Computed values

LiBeN (space group P21/c); r²SCAN, of the electrons alone, at long wavelengths; refractive index 2.037; birefringence Δn 0.079
triclinic CsPHF$_5$ (space group P1); HSE06; calculated band gap E$_g$ 9.33 eV